First-principles data

amorphous indium gallium oxide with an atomic In:Ga ratio of 1:2, O atom (bonded to 3 Ga; 3.34 Å from the defect) at interstitial H (charge -1; as a hydroxyl; nearest metals Ga at 2.5 Å, Ga at 2.6 Å, In at 2.9 Å, In at 3.1 Å and Ga at 3.3 Å); r²SCAN (remark: not checked against measurements; a learned potential made the glass; it may ionize in a larger cell; metals trap two of the electrons, and in HSE06 such forms are almost never as stable as charge +1; without the cell's charged background, about 0.2 eV higher per unit of positive charge; with the core hole its sign may differ); initial-state ΔBE(O 1s) vs. the O mean in the defect-free film 0.22 eV; O 1s binding energy shift in the initial-state approximation, relative to the same atom without the defect 0.01 eV
a-InGaZnO (In:Ga:Zn = 3:2:1), O atom (neighbours Ga at 1.79 Å (which has 4 O), Zn at 1.99 Å (5 O), In at 2.17 Å (6 O); 3.92 Å from the defect) at an O vacancy (charge 0; the missing O was bonded to 2 In, 1 Ga and 1 Zn; nearest metals In at 1.7 Å, Ga at 1.8 Å, Zn at 2.2 Å, In at 2.4 Å and In at 3.4 Å); r²SCAN (remark: not checked against measurements; a learned potential made the glass; with the core hole its sign may differ); initial-state ΔBE(O 1s) vs. the O mean in the defect-free film -0.39 eV; O 1s binding energy shift in the initial-state approximation, relative to the same atom without the defect -0.61 eV